First-principles data

| Compound | Space group | System | measured | Theory | Computed widest band gap in the vicinity of the Fermi level [eV] | Computed HOMO-LUMO energy gap ΔE_HL [eV] |
|---|---|---|---|---|---|---|
| monoclinic Cd3Hg2Se5 | Cm | Te-for-Se substitution (site 3 of 5), 1-in-15 replacement | - | hybrid DFT (HSE06) | 0.746 | 0.746 |
| rhombohedral strontium tin oxide | R-3c | - | SrSnO3 (perovskite, Pnma): optical gap = 4.06 eV | r2SCAN+D3(BJ)-ATM | 2.563 | 2.563 |
| cubic Y2MnSe4 | Fd-3m | - | - | GW (G₀W₀@r2SCAN) | 1.821 | 1.821 |
| MgB2GeO6 | R-3 | neutral O vacancy, 40-atom cell | - | mBEEF | 4.311 | 4.311 |